{"compound": "SiBr2Cl", "space_group": "C2/m", "system": "at 1.5 GPa", "method": "DD-r²SCANH", "theoretical E_gap [eV]": 6.9}